Calculated properties

Crystal; Symmetry; Case; Theory; Remark; Result
Hf2Sn3S9Se; Cm; sheet, 2 layers; HSEsol; -; EA 5.2 eV
Mg5Se4Te; I-4m2; -; PBEsol; -; "C13 40.09 GPa; C33 53.82 GPa; C44 20.09 GPa; ν_VRH 0.360; polycrystalline longitudinal sound velocity 4.334 km/s; transverse wave speed cT in a polycrystalline solid 2.029 km/s"
Ag4TaNb3O12; Im-3m; -; PBEsol; -; "transverse wave speed cT in a polycrystalline solid 3.412 km/s; elastic Debye temperature θD 492.7 K"
Ag2Cr2MnS6(010) surface; C2/m; 10.2 Å thick layer; r2SCAN; -; surface formation energy 0.7 J/m^2
MnNSiY(100) surface; P4/nmm; 5.4 Å thick layer; HSE06; doubtful: it includes the strain energy of another functional's geometry; surface formation energy 1.5 J/m^2
Al3Ti4; Cmmm; -; r2SCAN; -; average volume per atom 16 Å³/atom
Ir5Mn; Cmmm; -; LDA; -; "density of states within about 0.2 eV of the Fermi energy 0.873 states/eV per atom; spin polarization near EF 19.46 %; maximum spin magnetic moment on a single atom 2.047 Bohr magnetons"
AlAs6Ga3In2; Pmm2; neutral antisite In on the Ga sublattice (site 2 of 2), simulation box of 48 atoms; HSE06; -; "calculated widest gap in the density of states around EF 0.988 eV; calculated HOMO-LUMO gap 0.988 eV"